Simulation summary

- Al1 B3 N3 P1 [Cm]: PET-OMat-S (machine-learned potential) (remark: without LO-TO splitting) highest Γ-point phonon frequency 1331 cm^-1
- In4 Rh3 [R3̄m]: MACE-MPA-0 (machine-learned potential) lowest zone-centre optic mode frequency (negative when imaginary) 73.12 cm^-1
- Cu2 O2 Sc1 Te2 Y1 [P4mm]: HSE calculated bandgap energy 1.22 eV
- TiNb2Co [Imm2]: PBEsol+DMFT max. long-lived d moment (PM state) 0.523 μB, largest equal-time local magnetic moment of any d shell 1.773 μB, quasiparticle mass enhancement 1.482
- Ti4Mo3Cu [Pmmm]: r²SCAN N(E) within ~0.2 eV of E_F 1.029 states/eV per atom
- Pb4 S1 Se3 [Pm3̄m]: GGA-PBEsol G_H 30.00 GPa, E_VRH 76.16 GPa, frequency of the highest optical mode at Γ in the computed cell 97.58 cm^-1, energy relative to the composition-weighted average of PbSe and PbS in their Fm3̄m forms 9.492 meV per atom, ν_VRH 0.269, polycrystalline P-wave velocity 3.407 km s⁻¹
- Cd1 Mg1 Se4 Zn2 [I4̄2m]: r2SCAN+rVV10 (remark: doubtful: it includes the strain energy of another functional's geometry) E_f -0.94 eV per atom
- Be1 S1 Te1 Zn1 [Pm]: GGA-PBEsol effective mass of electrons 0.27 m_0